compound & system & theory & smallest-magnitude principal value of the ¹⁴N hyperfine tensor [MHz] & principal component of A(¹⁴N) with the second-largest magnitude [MHz] & largest-magnitude principal value of the ¹⁴N hyperfine tensor [MHz] & core-polarization correction to the ¹⁴N Fermi-contact hyperfine coupling [MHz] \\
\hline
c-boron nitride & Fe_B, charge 0, spin 5/2, about Td symmetry, nucleus: N with 4 B at 1.54 to 1.57 Å, 3.98 Å from the atom with the most spin, mean of 12 alike & HSE06 hybrid DFT & 0.58 & 0.60 & 1.22 & -0.12 \\
aluminum nitride & N_i-N_i, charge +1, spin 1/2, about C1 symmetry, nucleus: N with 1 N at 1.40 Å and 3 Al at 1.88 to 1.93 Å, 1.4 Å from the atom with the most spin & HSE06 hybrid DFT & -3.32 & -3.58 & 7.21 & -2.70 \\